Calculated properties

monoclinic CsNd(SeO3)2 (C2/c)
functional: hybrid DFT (HSE06)
remark: 4f levels left out
theoretical direct band gap: 5.55 eV

monoclinic Ag2BrClF (C2/m)
functional: r2SCAN+rVV10
μ_0M_s: 0.11 T
spin polarization at E_F: -62 %

monoclinic HfTiIr2Sb2 (hafnium titanium iridium antimonide) (Pm)
functional: r2SCAN + spin-orbit coupling
spin splitting of the valence band: 0.00 meV
conduction-band spin splitting Δ_c: 0.00 meV

orthorhombic Nb-Ru-Rh-Ir compound NbRuRhIr (Pmmm), Ru-99 Mossbauer data
functional: DFT (r2SCAN)
chemical isomer shift of Ru relative to ruthenium metal: -0.07 mm/s
quadrupole coupling eQV_zz at the Ru site: -0.12 mm/s
electric field gradient V_zz at Ru: -1.61 ×10²¹ V/m²
EFG asymmetry (Ru): 0.55

tetragonal BaGaAsF (P4/nmm)
functional: DFT (r2SCAN)
unscreened plasma energy of the conduction electrons: 4.49 eV
smallest principal Drude plasma energy ħω_p: 0.34 eV
lowest-energy plasmon: 8.10 eV
interband threshold energy E_ib: 1.08 eV
α_s (opaque sample): 58 %
luminous transmittance T_lum for a 10 nm thin film: 41 %

cubic Er-Tl compound ErTl (Pm-3m)
functional: DFT (r2SCAN)
erbium 5d occupation number per atom: 2.0
Er 5d-band center vs. E_F (occupied states): -2.29 eV
thallium 6s occupation number per atom: 1.3
Tl 6s-band center vs. E_F (occupied states): -7.15 eV
thallium 6p occupation number per atom: 2.2
Tl 6p-band center vs. E_F (occupied states): -2.31 eV

monoclinic CaN2 (calcium nitride) (C2/c)
functional: DFT (r2SCAN)
plasma frequency ω_p: 2.53 eV
square root of the mean-square Fermi velocity: 4.37 ×10⁵ m/s
product of resistivity and mean free path: 38.0 ×10⁻¹⁶ Ω m²
minimum unscreened plasma frequency: 0.58 eV
largest intraband plasma frequency: 3.64 eV
ρλ along the most favorable axis: 19.2 ×10⁻¹⁶ Ω m²

KMnCl3 (Pnma)
functional: r2SCAN+U
theoretical energy band gap: 4.1 eV

tetragonal ZrVO4 (zirconium vanadium oxide) (I41md)
functional: hybrid DFT (HSE06)
theoretical direct band gap: 2.23 eV

Rb4KHg3F12 (Im-3m)
functional: DFT (r2SCAN)
μ_0M_s: 0.030 T
spin polarization at E_F: -99 %

Sr3AlP3 (Pnma)
functional: r2SCAN+rVV10
E_above_hull: 17 meV atom⁻¹
atomization energy per atom: 4.13 eV/atom
calculated density: 3.48 g/cm³

orthorhombic Ca-Pt-Zn compound Ca3PtZn2 (Pnma)
functional: DFT (r2SCAN)
shortest Pt–Zn distance: 2.57 Å
shortest Ca–Pt distance: 2.98 Å

rhombohedral Ag3Bi3TiSe8 (silver bismuth titanium selenide) (R-3m)
functional: r2SCAN+rVV10
density of states effective mass for electrons: 8.0 m0
electron effective density of states (Nc) at 300 K: 5.7e+20 per cm³
energy separation between the two lowest conduction bands: 0.01 eV
effective mass of a hole (m*_h): 0.20 m0
effective hole mass for density of states calculations: 0.55 m0
effective density of states in the valence band at 300 K: 1e+19 per cm³

tetragonal BaCdI4 (barium cadmium iodide) (I41/amd)
functional: r2SCAN+rVV10
theoretical smallest direct gap including spin–orbit coupling (SOC): 2.88 eV

triclinic C15H16N2O4S (P-1)
functional: r2SCAN+rVV10
electron effective mass at 19° from the b axis: 6.8 m0
electron effective mass at 11° from [10−1]: 13 m0

orthorhombic Eu-Pd-Pt compound Eu4PdPt3 (Pmm2)
functional: DFT (r2SCAN)
atomic volume: 24 Å³/atom

triclinic SrMgCr(PO4)2 (P-1)
functional: r2SCAN+U
second-order elastic constant C11: 160 GPa
second-order elastic constant C12: 63.8 GPa
second-order elastic constant C13: 53.8 GPa
second-order elastic constant C22: 166 GPa
second-order elastic constant C23: 67.4 GPa
second-order elastic constant C33: 152 GPa

PbCdMnF6 (P-31c)
functional: r2SCAN+U shifted to the HSE06 gap
refractive index extrapolated to infinite wavelength: 1.61
high-frequency dielectric constant: 2.60
refractive index at 589 nm: 1.63
birefringence Δn at long wavelengths: 0.015
double refraction for 589 nm light: 0.015
Abbe number (ν_d): 38

orthorhombic Cs2MnP2O7 (Pnma)
functional: hybrid DFT (HSE06)
theoretical energy band gap: 5.0 eV

orthorhombic Na2PbBr4 (sodium lead bromide) (Cmmm)
functional: r2SCAN shifted to the HSE06 gap + spin-orbit coupling
refractive index extrapolated to infinite wavelength: 1.97
high-frequency dielectric constant: 3.88
refractive index at 589 nm: 2.06
birefringence Δn at long wavelengths: 0.022
double refraction for 589 nm light: 0.028
Abbe number (ν_d): 14

AgZn6Al5 (C2/m)
functional: DFT (r2SCAN)
L*: 91
color coordinate a*: 2
b* value: -1
C*: 2

monoclinic Ga-Al compound Ga5Al6 (C2/m)
functional: DFT (r2SCAN)
gallium 4s occupation number per atom: 1.2
Ga 4s-band center vs. E_F (occupied states): -5.70 eV
gallium 4p occupation number per atom: 2.0
Ga 4p-band center vs. E_F (occupied states): -4.34 eV
aluminum 3p occupation number per atom: 1.9
Al 3p-band center vs. E_F (occupied states): -4.44 eV

tetragonal Y2MnAlC (yttrium manganese aluminum carbide) (P4/mmm)
functional: DFT (r2SCAN)
absorptive part ε_2 of the interband dielectric function averaged from 800 to 2500 nm: 20

Ti12GaAl3 (Pmmm)
functional: DFT (r2SCAN)
second-order elastic constant C11: 193 GPa
second-order elastic constant C12: 65.1 GPa
second-order elastic constant C13: 71.0 GPa
second-order elastic constant C22: 203 GPa
second-order elastic constant C23: 67.8 GPa
second-order elastic constant C33: 207 GPa